Simulation summary

OH-terminated amorphous InGaZnO4 (6.9 OH/nm²), reaction O-Mg(C5H5)* + H2O → O-Mg(OH)* + CpH (co-reactant's ligand exchange; following O-H* + MgCp2 → O-Mg(C5H5)* + CpH; the grafted Mg is bonded to one O and one OH of the surface), cell cross-section 1.16 nm² parallel to the surface
functional: RPBE//r2SCAN+rVV10
remark: not checked against measurements; one patch of a glass that a learned potential made
ΔE_ads before reaction (negative if bound): -0.05 eV
ΔE_rxn from the separated reactants to the separated products: -0.02 eV
E_rxn at the most stable site found (separated products vs. separated reactants): -0.80 eV
energy of reaction from isolated reactants to adsorbed products, before any product desorbs: -0.18 eV
energy of desorption of the gaseous product: 0.16 eV

unpassivated, adsorbate-free Si(001) surface, 2×1, reaction Si2Cl6(g) → Si2Cl5* + Cl* (dissociative adsorption; the two halves go to the two atoms of one dimer) at whichever two nearby dimer atoms give the lowest path (bare Si and bare Si), cell cross-section 2.36 nm² parallel to the surface
functional: HSE06-D3(BJ)//r2SCAN+rVV10
remark: not checked against measurements
ΔE_ads before reaction (negative if bound): -0.95 eV
reaction energy ΔE, separated reactants → product: -2.91 eV
reaction energy relative to the separated reactants, product at the best site found: -3.09 eV

chlorine-terminated Ge(110) surface, reaction SiCl2(g) + Cl* → SiCl3* (insertion in a surface bond) at a surface Ge atom, cell cross-section 1.36 nm² parallel to the surface
functional: r2SCAN+rVV10
remark: not checked against measurements; includes the strain of a crowded layer
ΔE_ads before reaction (negative if bound): -0.40 eV
reaction energy ΔE, separated reactants → product: -1.79 eV

(101) surface of α-cristobalite SiO2 with a single-silanol density of 4.9 nm⁻², etch step (*O)3SiF + CHF3(g) → (*O)2SiF2 + *OCHF2 (CHF3 breaking the Si-O back bond), computational cell spanning 1.63 nm² in the surface plane
functional: r2SCAN+rVV10
remark: not checked against measurements
energy of adsorption before reaction (negative = favourable): -0.39 eV
ΔE (separated reactants → product): 0.29 eV

stepped H-terminated 4H-SiC(0001) surface with bilayer-high steps, reaction Al(CH3)3(g) + H* → Al(CH3)2* + CH4(g) (exchange with a surface group; the two bonds swap partners) at a surface C atom at a step's edge, cell cross-section 2.62 nm² parallel to the surface
functional: RPBE//r2SCAN+rVV10
remark: not checked against measurements
ΔE_ads before reaction (negative if bound): 0.15 eV
ΔE_rxn from the separated reactants to the separated products: 0.02 eV
energy of reaction from isolated reactants to adsorbed products, before any product desorbs: 0.06 eV
energy of desorption of the gaseous product: -0.04 eV

F-terminated Si0.5Ge0.5(100)-(2×1) surface with one F per dimer atom, etch step F2(g) → F (on a further Si) + F (on its neighbour Ge and a further Si), with the surface's Ge-Si parted (the first reaction of F2 near the Ge-Ge back bond of (*Ge)GeF3; once the site has reacted with 2 F2), simulation cell with a 1.22 nm² cross-section parallel to the surface
functional: r2SCAN+rVV10
remark: not checked against measurements; one random arrangement of the alloy
adsorption energy of the reactant in the initial state, negative when bound: -0.21 eV
ΔE_rxn (separated reactants → product): -5.88 eV

amorphous Si3N4 surface bearing 4.3 fluorine atoms and 4.3 NH groups per square nanometer, etch step (*N)SiF3 + HCl(g) → *NH + SiClF3(g) (HCl breaking the last Si-N back bond; once the site has reacted with 2 HF), four-coordinate Si site, Si-F = 1.57/1.57/1.58 Å and Si-N = 1.68 Å in the initial state, 1.68 Å bond dissociates, 1.16 nm² periodic cell
functional: r2SCAN+rVV10
remark: not checked against measurements; one patch of a glass that a learned potential made; one site of one small amorphous model; the reference surface relaxed to a lower form; the surface is metastable, as it has a lower form
energy of adsorption before reaction (negative = favourable): -0.35 eV

NiCl2(10-14) surface, ligand transfer Cl* + Al(CH3)3 → CH3* + AlCl(CH3)2, which hands CH3 to a top Ni atom (originally bonded to 5 Cl), simulation cell with a 1.44 nm² cross-section parallel to the surface
functional: r2SCAN+rVV10
remark: not checked against measurements
adsorption energy of the reactant in the initial state, negative when bound: -1.25 eV
reaction energy from the separated reactants to the separated products, in the surface's lowest form found: 0.59 eV